Calculated properties

When cubic SrTiO3 (Pm-3m) with Si on 6.25% of the Ti sites (1.0×10²¹ cm⁻³) (periodic array of neutral dopants, at the undoped r2SCAN lattice, no spin-orbit coupling) is calculated with HSE06 on r2SCAN geometries (remark: not checked against measurements), the doping shift ΔEv of the lowest-energy component of the split VB edge is -0.045 eV, the spectral weight carried by the lowest component of the split valence band maximum is 13 %, the energy shift upon doping of the second-lowest component of the split valence band maximum is 0.074 eV and the spectral weight of the second-lowest VBM-derived level is 86 %. When Ta-doped Zn2SnO4 (P4122), 12.5% Ta_Sn, 1.5×10²¹ cm⁻³ (without spin-orbit coupling, periodic arrangement of neutral dopant atoms, undoped bulk r2SCAN cell dimensions) is calculated with r²SCAN (remark: not checked against measurements), the doping shift ΔEv of the lowest-energy component of the split VB edge is -0.200 eV, the spectral weight carried by the lowest component of the split valence band maximum is 11 %, the energy shift upon doping of the second-lowest component of the split valence band maximum is -0.072 eV, the spectral weight of the second-lowest VBM-derived level is 57 %, the energy shift with doping of the third-lowest level split from the valence band edge is 0.021 eV and the spectral weight of the third-lowest component of the split valence band edge is 24 %. We ran LAK on r2SCAN geometries on anatase TiO2:H (I41/amd) with H_O on 3.12% of O sites, 1.8×10²¹ cm⁻³ (without spin-orbit coupling, periodic arrangement of neutral dopant atoms, undoped bulk r2SCAN cell dimensions) (remark: not checked against measurements) and found that its doping shift ΔEv of the lowest-energy component of the split VB edge is -0.138 eV, its spectral weight carried by the lowest component of the split valence band maximum is 8 %, its energy shift upon doping of the second-lowest component of the split valence band maximum is -0.081 eV and its spectral weight of the second-lowest VBM-derived level is 76 %. When Cd-substituted BP (F-43m, B-site dopant fraction 3.12%, dopant concentration 1.3×10²¹ cm⁻³) (without spin-orbit coupling, periodic arrangement of neutral dopant atoms, undoped bulk r2SCAN cell dimensions) is calculated with LAK on r2SCAN geometries (remark: not checked against measurements; its carriers are neither clearly free nor bound; the valence band edge is ill-defined), the doping shift ΔEv of the lowest-energy component of the split VB edge is -0.699 eV, the spectral weight carried by the lowest component of the split valence band maximum is 40 %, the energy shift upon doping of the second-lowest component of the split valence band maximum is 0.541 eV and the spectral weight of the second-lowest VBM-derived level is 56 %. We ran r2SCAN on r2SCAN+rVV10 geometries on MoTe2 (2H polytype, P63/mmc) containing 2.6×10²⁰ P atoms per cm³ on 1% of its Te lattice sites (periodically doped bulk layered solid, neutral dopants, cell held at the pristine r2SCAN+rVV10 size and shape, no spin-orbit interaction) (remark: not checked against measurements; the valence band edge is ill-defined) and found that its dopant-induced shift ΔE of the lowest-lying sublevel of the minority-spin valence-band edge is -0.085 eV, its spectral weight of the lowest sublevel of the split VB edge for minority spin is 65 %, its minority-spin VB edge shift (doped − undoped), second-lowest split level is 0.263 eV and its minority-spin spectral weight of the second-lowest level of the split valence band edge is 32 %. When Zn2SnO4 (P4122) with F on 3.12% of the O sites (1.5×10²¹ cm⁻³) (periodic array of neutral dopants, site beside 3 Zn and 1 Sn, at the undoped r2SCAN lattice, site symmetry 1, no spin-orbit coupling) is calculated with r²SCAN (remark: not checked against measurements; another form is close in energy, and other methods may prefer it), the doping shift ΔEv of the lowest-energy component of the split VB edge is -0.217 eV, the spectral weight carried by the lowest component of the split valence band maximum is 8 %, the energy shift upon doping of the second-lowest component of the split valence band maximum is -0.033 eV, the spectral weight of the second-lowest VBM-derived level is 41 %, the energy shift with doping of the third-lowest level split from the valence band edge is 0.022 eV and the spectral weight of the third-lowest component of the split valence band edge is 36 %. When cubic BN (F-43m) doped with Se on 3.12% of the N sites (2.7×10²¹ cm⁻³) (without spin-orbit coupling, periodic arrangement of neutral dopant atoms, undoped bulk r2SCAN cell dimensions) is calculated with TASK on r2SCAN geometries (remark: not checked against measurements), the doping shift ΔEv of the lowest-energy component of the split VB edge is -1.240 eV, the spectral weight carried by the lowest component of the split valence band maximum is 9 %, the energy shift upon doping of the second-lowest component of the split valence band maximum is 0.181 eV and the spectral weight of the second-lowest VBM-derived level is 88 %. When 1.3×10²¹ cm⁻³ Zn-doped SiC (polytype 4H, P63mc, C-site dopant fraction 2.78%) (ordered array of neutral impurities on hexagonal (h) sites, 4 nearest-neighbor Si, pure host's r2SCAN lattice, local symmetry 3m, spin-orbit coupling neglected) is calculated with HSE06 on r2SCAN geometries (remark: not checked against measurements; another form is close in energy, and other methods may prefer it), the dopant-induced shift ΔE of the lowest-lying sublevel of the majority-spin valence-band edge is -0.180 eV, the spectral weight of the lowest component of the split valence band maximum in the majority-spin channel is 78 %, the change in energy with doping of the next-to-lowest level split from the top of the valence band, for majority spin is 1.708 eV and the majority-spin spectral weight of the second-lowest level of the split valence band edge is 15 %. When R3m InGaZnO4 with 11.1% of the In atoms replaced by P (1.4×10²¹ cm⁻³) (gallium and zinc occupying different crystal layers, neutral dopant superlattice, r2SCAN cell parameters of the undoped host, site symmetry m (Cs), SOC excluded) is calculated with HSE06 on r2SCAN geometries (remark: not checked against measurements; another form is close in energy, and other methods may prefer it), the doping shift ΔEv of the lowest-energy component of the split VB edge is -0.105 eV, the spectral weight carried by the lowest component of the split valence band maximum is 22 %, the energy shift upon doping of the second-lowest component of the split valence band maximum is 0.007 eV, the spectral weight of the second-lowest VBM-derived level is 19 %, the energy shift with doping of the third-lowest level split from the valence band edge is 0.051 eV and the spectral weight of the third-lowest component of the split valence band edge is 35 %. We ran TASK on r2SCAN geometries on β-Ga2O3:Pb (C2/m, [Pb] = 6.3×10²⁰ cm⁻³, on 1.67% of Ga sites) (periodic neutral impurity centers of C1h symmetry, 6 O in the first coordination shell, pristine r2SCAN lattice vectors, non-SOC calculation) (remark: not checked against measurements; another form is close in energy, and other methods may prefer it) and found that its dopant-induced shift ΔE of the lowest-lying sublevel of the minority-spin valence-band edge is -0.169 eV, its spectral weight of the lowest sublevel of the split VB edge for minority spin is 8 %, its minority-spin VB edge shift (doped − undoped), second-lowest split level is 0.014 eV and its minority-spin spectral weight of the second-lowest level of the split valence band edge is 90 %. We ran LAK on r2SCAN geometries on In2O3 (Ia-3) with Se on 4.17% of the O sites (1.9×10²¹ cm⁻³) (periodic array of neutral dopants, at the undoped r2SCAN lattice, no spin-orbit coupling) (remark: not checked against measurements) and found that its doping shift ΔEv of the lowest-energy component of the split VB edge is -0.134 eV, its spectral weight carried by the lowest component of the split valence band maximum is 19 %, its energy shift upon doping of the second-lowest component of the split valence band maximum is -0.013 eV, its spectral weight of the second-lowest VBM-derived level is 61 %, its energy shift with doping of the third-lowest level split from the valence band edge is 0.684 eV and its spectral weight of the third-lowest component of the split valence band edge is 7 %. When cubic SiC (3C, F-43m) with 3.12% of the silicon atoms replaced by thallium (1.5×10²¹ cm⁻³) (without spin-orbit coupling, periodic arrangement of neutral dopant atoms, undoped bulk r2SCAN cell dimensions) is calculated with r²SCAN (remark: not checked against measurements; its carriers are neither clearly free nor bound; the valence band edge is ill-defined), the dopant-induced shift ΔE of the lowest-lying sublevel of the minority-spin valence-band edge is -0.340 eV, the spectral weight of the lowest sublevel of the split VB edge for minority spin is 48 %, the minority-spin VB edge shift (doped − undoped), second-lowest split level is 0.369 eV and the minority-spin spectral weight of the second-lowest level of the split valence band edge is 47 %. When Tl-substituted diamond (Fd-3m, Tl/(Tl+C) = 1.56%, Tl content 2.8×10²¹ cm⁻³) (without spin-orbit coupling, periodic arrangement of neutral dopant atoms, undoped bulk r2SCAN cell dimensions) is calculated with TASK on r2SCAN geometries (remark: not checked against measurements; the valence band edge is ill-defined), the dopant-induced shift ΔE of the lowest-lying sublevel of the majority-spin valence-band edge is -0.799 eV, the spectral weight of the lowest component of the split valence band maximum in the majority-spin channel is 58 %, the change in energy with doping of the next-to-lowest level split from the top of the valence band, for majority spin is 1.156 eV and the majority-spin spectral weight of the second-lowest level of the split valence band edge is 36 %. When diamond (Fd-3m) with Te on 1.56% of the C sites (2.8×10²¹ cm⁻³) (periodic array of neutral dopants, at the undoped r2SCAN lattice, site symmetry 3m, no spin-orbit coupling) is calculated with r²SCAN (remark: not checked against measurements; another form is close in energy, and other methods may prefer it), the doping shift ΔEv of the lowest-energy component of the split VB edge is 0.071 eV, the spectral weight carried by the lowest component of the split valence band maximum is 60 %, the energy shift upon doping of the second-lowest component of the split valence band maximum is 0.122 eV and the spectral weight of the second-lowest VBM-derived level is 30 %. When hexagonal GaN (P63mc) in which Hg substitutes for 1.39% of the Ga (dopant concentration 6.1×10²⁰ cm⁻³) (without spin-orbit coupling, periodic arrangement of neutral dopant atoms, undoped bulk r2SCAN cell dimensions) is calculated with LAK on r2SCAN geometries (remark: not checked against measurements; its carriers are neither clearly free nor bound; the valence band edge is ill-defined), the dopant-induced shift ΔE of the lowest-lying sublevel of the minority-spin valence-band edge is -0.089 eV, the spectral weight of the lowest sublevel of the split VB edge for minority spin is 57 %, the minority-spin VB edge shift (doped − undoped), second-lowest split level is 0.258 eV and the minority-spin spectral weight of the second-lowest level of the split valence band edge is 37 %. We ran HSE06 on r2SCAN geometries on Zn2SnO4 (P4122) with Ti on 12.5% of the Sn sites (1.5×10²¹ cm⁻³) (periodic array of neutral dopants, at the undoped r2SCAN lattice, no spin-orbit coupling) (remark: not checked against measurements) and found that its doping shift ΔEv of the lowest-energy component of the split VB edge is -0.078 eV, its spectral weight carried by the lowest component of the split valence band maximum is 8 %, its energy shift upon doping of the second-lowest component of the split valence band maximum is -0.001 eV, its spectral weight of the second-lowest VBM-derived level is 72 %, its energy shift with doping of the third-lowest level split from the valence band edge is 0.078 eV and its spectral weight of the third-lowest component of the split valence band edge is 17 %. When substitutionally Sb-doped MgZnO2 (Pmc21), Sb_Zn on 3.12% of the Zn sites, 6.6×10²⁰ cm⁻³ (chemically ordered alloy, neutral supercell dopants, host r2SCAN lattice constants, m site symmetry, SOC neglected) is calculated with r²SCAN (remark: not checked against measurements; another form is close in energy, and other methods may prefer it), the doping shift ΔEv of the lowest-energy component of the split VB edge is -0.079 eV, the spectral weight carried by the lowest component of the split valence band maximum is 33 %, the energy shift upon doping of the second-lowest component of the split valence band maximum is 0.029 eV and the spectral weight of the second-lowest VBM-derived level is 58 %. When substitutionally doped 2H-MoTe2 (P63/mmc, V on Mo, site fraction 12.5%, N_V = 1.6×10²¹ cm⁻³) (periodically doped bulk layered solid, neutral dopants, cell held at the pristine r2SCAN+rVV10 size and shape, no spin-orbit interaction) is calculated with r2SCAN on r2SCAN+rVV10 geometries (remark: not checked against measurements), the dopant-induced shift ΔE of the lowest-lying sublevel of the minority-spin valence-band edge is -0.472 eV, the spectral weight of the lowest sublevel of the split VB edge for minority spin is 18 %, the minority-spin VB edge shift (doped − undoped), second-lowest split level is 0.258 eV and the minority-spin spectral weight of the second-lowest level of the split valence band edge is 79 %. We ran TASK on r2SCAN geometries on Br-doped In2O3 (Ia-3, 9.5×10²⁰ cm⁻³, 2.08% of O sites substituted) (without spin-orbit coupling, periodic arrangement of neutral dopant atoms, undoped bulk r2SCAN cell dimensions) (remark: not checked against measurements) and found that its doping shift ΔEv of the lowest-energy component of the split VB edge is -0.113 eV, its spectral weight carried by the lowest component of the split valence band maximum is 10 %, its energy shift upon doping of the second-lowest component of the split valence band maximum is -0.020 eV, its spectral weight of the second-lowest VBM-derived level is 74 %, its energy shift with doping of the third-lowest level split from the valence band edge is 0.087 eV and its spectral weight of the third-lowest component of the split valence band edge is 8 %. When MgZnO2 (Pmc21) with 12.5% of the Mg sites occupied by W (2.6×10²¹ cm⁻³) (ordered alloy supercell, periodic charge-neutral doping, pristine r2SCAN lattice constants, SOC not included) is calculated with LAK on r2SCAN geometries (remark: not checked against measurements; the host is distorted throughout the cell), the dopant-induced shift ΔE of the lowest-lying sublevel of the minority-spin valence-band edge is -0.485 eV, the spectral weight of the lowest sublevel of the split VB edge for minority spin is 10 %, the minority-spin VB edge shift (doped − undoped), second-lowest split level is -0.349 eV, the minority-spin spectral weight of the second-lowest level of the split valence band edge is 15 %, the minority-spin shift upon doping of the 3rd-lowest valence-band-edge sublevel is 0.043 eV and the minority-spin spectral-weight fraction of the third-lowest VBM-derived level is 44 %. When GaAlAs2:Cd (P-4m2, [Cd] = 3.4×10²⁰ cm⁻³, 3.12% of Ga sites) (ordered alloy supercell, periodic charge-neutral doping, pristine r2SCAN lattice constants, SOC not included) is calculated with r²SCAN (remark: not checked against measurements), the doping shift ΔEv of the lowest-energy component of the split VB edge is -0.300 eV, the spectral weight carried by the lowest component of the split valence band maximum is 13 %, the energy shift upon doping of the second-lowest component of the split valence band maximum is 0.082 eV and the spectral weight of the second-lowest VBM-derived level is 86 %. When hexagonal GaN (P63mc) with Ca substituting for 6.25% of the Ga atoms (2.7×10²¹ cm⁻³) (without spin-orbit coupling, periodic arrangement of neutral dopant atoms, undoped bulk r2SCAN cell dimensions) is calculated with LAK on r2SCAN geometries (remark: not checked against measurements; the valence band edge is ill-defined), the dopant-induced shift ΔE of the lowest-lying sublevel of the minority-spin valence-band edge is -0.091 eV, the spectral weight of the lowest sublevel of the split VB edge for minority spin is 64 %, the minority-spin VB edge shift (doped − undoped), second-lowest split level is 0.349 eV and the minority-spin spectral weight of the second-lowest level of the split valence band edge is 29 %. When Si3Ge:N (P-4m2, [N] = 2.5×10²⁰ cm⁻³, 0.694% of Si sites) (ordered alloy, neutral dopants repeated periodically, site with 4 Si neighbors, r2SCAN lattice constants of the undoped host, site symmetry m (Cs), SOC neglected) is calculated with r²SCAN (remark: not checked against measurements), the dopant-induced shift ΔE of the lowest-lying sublevel of the majority-spin valence-band edge is -0.063 eV, the spectral weight of the lowest component of the split valence band maximum in the majority-spin channel is 9 %, the change in energy with doping of the next-to-lowest level split from the top of the valence band, for majority spin is -0.021 eV, the majority-spin spectral weight of the second-lowest level of the split valence band edge is 48 %, the energy shift on doping of the third-lowest valence-band-edge state, majority spin is 0.033 eV and the share of spectral weight in the third-lowest sublevel of the split VBM, majority spin is 38 %. We ran TASK on r2SCAN geometries on SiGe (F-43m) with Cd on 3.12% of the Si sites (7.3×10²⁰ cm⁻³) (ordered alloy, periodic array of neutral dopants, at the undoped r2SCAN lattice, no spin-orbit coupling) (remark: not checked against measurements; its carriers are neither clearly free nor bound; the valence band edge is ill-defined) and found that its dopant-induced shift ΔE of the lowest-lying sublevel of the minority-spin valence-band edge is -0.581 eV, its spectral weight of the lowest sublevel of the split VB edge for minority spin is 29 %, its minority-spin VB edge shift (doped − undoped), second-lowest split level is 0.390 eV and its minority-spin spectral weight of the second-lowest level of the split valence band edge is 69 %. When In2O3:B (Ia-3, 6.25% of In sites, [B] = 1.9×10²¹ cm⁻³) (neutral dopants periodically arranged on sites of symmetry 1 with 6-fold oxygen coordination, undoped lattice constants from r2SCAN, SOC omitted) is calculated with TASK on r2SCAN geometries (remark: not checked against measurements; another form is close in energy, and other methods may prefer it), the doping shift ΔEv of the lowest-energy component of the split VB edge is -0.016 eV, the spectral weight carried by the lowest component of the split valence band maximum is 16 %, the energy shift upon doping of the second-lowest component of the split valence band maximum is 0.084 eV, the spectral weight of the second-lowest VBM-derived level is 36 %, the energy shift with doping of the third-lowest level split from the valence band edge is 0.326 eV and the spectral weight of the third-lowest component of the split valence band edge is 8 %. When cubic BN (F-43m) doped with Si on 1.56% of the N sites (1.3×10²¹ cm⁻³) (periodically repeated neutral impurity with 3m point symmetry, at the pure host's r2SCAN lattice constants, SOC not included) is calculated with HSE06 on r2SCAN geometries (remark: not checked against measurements; another form is close in energy, and other methods may prefer it), the dopant-induced shift ΔE of the lowest-lying sublevel of the majority-spin valence-band edge is -0.196 eV, the spectral weight of the lowest component of the split valence band maximum in the majority-spin channel is 82 %, the change in energy with doping of the next-to-lowest level split from the top of the valence band, for majority spin is 1.653 eV and the majority-spin spectral weight of the second-lowest level of the split valence band edge is 9 %. When Zn-substituted BAs (F-43m, B-site dopant fraction 3.12%, dopant concentration 1.1×10²¹ cm⁻³) (without spin-orbit coupling, periodic arrangement of neutral dopant atoms, undoped bulk r2SCAN cell dimensions) is calculated with TASK on r2SCAN geometries (remark: not checked against measurements), the doping shift ΔEv of the lowest-energy component of the split VB edge is -1.183 eV, the spectral weight carried by the lowest component of the split valence band maximum is 11 %, the energy shift upon doping of the second-lowest component of the split valence band maximum is 0.245 eV and the spectral weight of the second-lowest VBM-derived level is 87 %. When Cd-substituted AlP (F-43m, Al-site dopant fraction 6.25%, dopant concentration 1.5×10²¹ cm⁻³) (without spin-orbit coupling, periodic arrangement of neutral dopant atoms, undoped bulk r2SCAN cell dimensions) is calculated with r²SCAN (remark: not checked against measurements), the doping shift ΔEv of the lowest-energy component of the split VB edge is -0.488 eV, the spectral weight carried by the lowest component of the split valence band maximum is 18 %, the energy shift upon doping of the second-lowest component of the split valence band maximum is 0.223 eV and the spectral weight of the second-lowest VBM-derived level is 77 %. When γ-InSe:N (R3m) with 6.25% of Se replaced by N (1.1 × 10^21 cm^-3) (bulk layered solid, neutral supercell doping, In-bonded site (3 neighbors) in the +z half of its layer, frozen undoped r2SCAN+rVV10 lattice, site point group 3m, scalar-relativistic (no SOC)) is calculated with LAK on r2SCAN+rVV10 geometries (remark: not checked against measurements; another form is close in energy, and other methods may prefer it; its carriers are neither clearly free nor bound; the valence band edge is ill-defined), the dopant-induced shift ΔE of the lowest-lying sublevel of the minority-spin valence-band edge is -0.669 eV, the spectral weight of the lowest sublevel of the split VB edge for minority spin is 27 %, the minority-spin VB edge shift (doped − undoped), second-lowest split level is 0.376 eV and the minority-spin spectral weight of the second-lowest level of the split valence band edge is 64 %. When germanium (space group Fd-3m) with a substitutional zinc concentration of 1.4×10²¹ atoms/cm³ (3.12 at.%) (periodic charge-neutral doping, pristine r2SCAN lattice constants, SOC not included, using the L-valley conduction band edge) is calculated with TASK on r2SCAN geometries (remark: not checked against measurements), the doping shift ΔEv of the lowest-energy component of the split VB edge is -1.043 eV, the spectral weight carried by the lowest component of the split valence band maximum is 9 %, the energy shift upon doping of the second-lowest component of the split valence band maximum is 0.356 eV and the spectral weight of the second-lowest VBM-derived level is 89 %. We ran TASK on r2SCAN geometries on hexagonal ZnO (P63mc) in which Bi substitutes for 1.39% of the Zn (dopant concentration 5.9×10²⁰ cm⁻³) (without spin-orbit coupling, periodic arrangement of neutral dopant atoms, undoped bulk r2SCAN cell dimensions) (remark: not checked against measurements) and found that its doping shift ΔEv of the lowest-energy component of the split VB edge is -0.263 eV, its spectral weight carried by the lowest component of the split valence band maximum is 12 %, its energy shift upon doping of the second-lowest component of the split valence band maximum is 0.030 eV and its spectral weight of the second-lowest VBM-derived level is 84 %. We ran TASK on r2SCAN geometries on Sn-substituted diamond (Fd-3m, Sn/(Sn+C) = 0.781%, Sn content 1.4×10²¹ cm⁻³) (without spin-orbit coupling, periodic arrangement of neutral dopant atoms, undoped bulk r2SCAN cell dimensions) (remark: not checked against measurements) and found that its doping shift ΔEv of the lowest-energy component of the split VB edge is -0.682 eV, its spectral weight carried by the lowest component of the split valence band maximum is 32 %, its energy shift upon doping of the second-lowest component of the split valence band maximum is 0.387 eV and its spectral weight of the second-lowest VBM-derived level is 65 %.